Calculated properties

r2SCAN+rVV10 gives the reaction La-O + NH3 → La-NH2 + H-O of one molecule with one La-O bond in La$_{2}$Si$_{2}$O$_{7}$ glass (at one 2.16 Å bond picked for a low transition state and for a low product, with the attacked La bonded to 6 O, and the leaving O to 3 La at angles of 127° and 138° to the bond, in the product) (remark: a learned potential made the glass; other bonds change too; the attacked bond doesn't fully break) a Bader atomic charge Q of the attacked lanthanum centre of 2.21 e, a Bader charge on the leaving O atom of -1.33 e, a net Bader charge on the reacting molecule's N of -1.42 e and a transferred-H Bader charge of 0.60 e.